First-principles data

| crystal | case | method | remark | result |
|---|---|---|---|---|
| β-Si3N4(0001) surface terminated with 6.0 NH2 and 6.0 NH per nm² | band of the antisymmetric deformation of SiH3 bonded to N (2 modes per cell) at the reacting site after the step N-H* + SiH3(NiPr2) → N-SiH3* + HNiPr2, computational cell 1.5 nm² in area | PBEsol | not checked against measurements; the product may have lower forms | infrared intensity (per cell, field normal to the surface) 30 km/mol |
| the gas-phase reaction Mg(OEt)2 → MgH(OEt) + MeCHO | - | CCSD(T)//PBE0-D3(BJ) | not checked against measurements | reaction enthalpy at 298 K 174.1 kJ/mol |
| a 3-atom Cu cluster on α-cristobalite SiO2(101) with 4.9 Si-H per nm² | unreacted with the surface | rev-vdW-DF2 | the same calculation in r2SCAN+rVV10 missed its lab check; rests on an intact structure that is metastable against reacting with the surface; the flat form may be barely stable, or a saddle | energy of the heaped or upright form less the flat-lying form 0.08 eV |
| low-density non-crystalline InGaZnO4 (mass density 5.53 g/cm³) | O atom (neighbours Ga at 1.83 Å (which has 4 O), Zn at 1.99 Å (4 O), In at 2.06 Å (4 O); 2.72 Å from the defect) at an O vacancy (charge +1; the missing O was bonded to 3 In; nearest metals In at 1.9 Å, In at 2.0 Å, In at 2.6 Å, Ga at 2.9 Å and In at 3.1 Å) | LAK on r2SCAN geometries | a learned potential made the glass; this form is never the stable one in HSE06 | net s spin on the atom (in its PAW sphere) 0.005 electrons; net p spin on the atom (in its PAW sphere) 0.078 electrons |
| added Cu atom in a-HfO2 | EF at midgap | HSE06 on r2SCAN geometries | not checked against measurements; a learned potential made the glass | most stable charge state 1 e |
| Ge-H bond cleavage in GeH(SiH3)F-H (SiGe cluster model) by aqueous OH⁻ | 3 extra explicit H2O, [etchant] = 1 M, associative alternative to the lowest pathway found | ωB97M-V/C-PCM//B3LYP-D4 | this method missed its lab check; rough, as a constrained structure stands in for a saddle; ωB97M-V's barriers for Ge and SiGe are far above those from measured etch rates | Gibbs energy barrier at 25 °C (largest rise from the reactants or any minimum reached first) 103.2 kJ/mol |
| the gas-phase dissociation TeMe(SMe)⁻ → TeMe + SMe⁻ | - | ωB97M-V//ωB97X-D3(BJ) | not checked against measurements | dissociation energy at 0 K 0.88 eV |
| diffusion of the Ni vacancy in bulk CsCl-type NiAl | - | r2SCAN | not checked against measurements | migration barrier 2.79 eV |
| the reaction Al(CH3)Cl* → Al(CH3)* + Cl* on Mo(111) | - | RPBE//rev-vdW-DF2 | this method puts whole depositions too far uphill | reaction energy (each species adsorbed separately) -0.13 eV |
| Ru(O)H2 → RuH2 + O (gas phase) | - | B2GP-PLYP-D3(BJ)//ωB97X-D3(BJ) | not checked against measurements | bond dissociation energy at 0 K 5.31 eV |
| the gas-phase dissociative ionization e⁻ + W(C2H4)(CO)5 → W(CO)5⁺ + C2H4 + 2 e⁻ | - | PBE0-D3(BJ)//ωB97X-D3(BJ) | not checked against measurements | thermochemical threshold energy at 0 K 9.81 eV |
| CH3NCNCH3(ads) on CoSi2(111) with Si termination | - | rev-vdW-DF2 | - | shortest bond from adsorbate N to surface Si 1.83 Å; shortest bond from adsorbate C to surface Co 1.94 Å; shortest bond from adsorbate C to surface Si 2.34 Å; longest C-N bond length within the adsorbate 1.46 Å |